- trigonal Nb2ZrCN2 (space group P3m1, trigonal): DFT (r2SCAN) formation energy per atom -1.2 eV/atom